[HSE] Ta₂NbVO₁₀ (No. 6): calculated direct band gap = 3.121 eV
[GGA-PBE] CrZn2Te3 (Imm2): total magnetic moment per atom = 0.67 Bohr magnetons per atom
[GGA-PBEsol] Co₃Pd (No. 187): lattice constant a = 2.570 Å, c-axis lattice parameter = 8.175 Å, mass density = 10.06 g cm⁻³, nearest-neighbor distance averaged over all atoms = 2.464 Å
[GGA-PBEsol] WRu₃O₈ (No. 12), -1.5% (010) biaxial strain: V/N = 10.5 Å3/atom
[GGA-PBEsol] Rb₂MgZnF₆ (No. 123), -0.75% (001) biaxial strain: lattice constant a = 4.051 Å, c-axis lattice parameter = 8.213 Å, mass density = 4.614 g cm⁻³, nearest-neighbor distance averaged over all atoms = 2.194 Å, shortest Rb nearest-neighbour distance = 2.865 Å, longest Rb–neighbour distance in the first coordination sphere = 2.886 Å
[MACE-MPA-0 (machine-learned potential)] ZrTaAl₄ (No. 74): softest optical mode frequency at q = 0 (negative if unstable) = 75.84 cm^-1
[PBE+D3(BJ)] 1T-PtSe₂ (No. 164) (remark: without LO-TO splitting): maximum zone-center phonon frequency (no LO-TO splitting) = 216 cm^-1
[revPBE] PbZnSeTe (R3m) (remark: doubtful: it relaxed to a cell whose proportions differ from the given one's by over 8%): m_e* = 0.16 m_0
[rVV10] GeGa₂Te₄ (No. 166), fixed GeSb₂Te₄ cell (remark: without LO-TO splitting): maximum zone-center phonon frequency (no LO-TO splitting) = 150 cm^-1
[PET-MAD-S 1.6 (machine-learned potential)] Hg₃SSe₂ (No. 44): V/N = 28.5 Å3/atom
[MACE-MPA-0 (machine-learned potential)] Nb₆AlSiC₄ (No. 187): softest optical mode frequency at q = 0 (negative if unstable) = 62.47 cm^-1
[GGA-PBE] rocksalt ZrC (No. 225): ΔE_f = -0.94 eV per atom [observed: formation enthalpy = -181.7 kJ/mol (B1, 298 K)]
[HSE06@PBE] Ga₂O₃ (No. 148), fixed Al₂O₃ cell: calculated energy gap = 5.74 eV [observed: unstrained Ga2O3 (β, monoclinic): band gap = 4.8 eV (approximate)]
[TPSS] PdZrP₂ (No. 129): density of states N(E) averaged over approximately E_F ± 0.2 eV = 0.515 states/eV per atom
[MACE-MPA-0 (machine-learned potential)] NaAu₃S₂ (No. 227): ΔE_f = -0.24 eV per atom
[GGA-PBEsol] PdNiGe₂ (No. 31): density of states N(E) averaged over approximately E_F ± 0.2 eV = 0.307 states/eV per atom